Computed values

| Crystal | Case | Method | Remark | ω_harm (intensity-weighted mean) [1/cm] |
|---|---|---|---|---|
| hydroxylated α-cristobalite SiO₂(101) (single silanols, 4.9 OH/nm²) | band of the umbrella of CH3 bonded to C (2 modes per cell) at the reacting site after the step O-H* + Hf(MeCp)2Me(OMe) → O-Hf(MeCp)2Me* + MeOH, supercell cross-section 1.6 nm² | PBEsol | such values missed their lab check in r2SCAN+rVV10; the product may have lower forms | 1344 |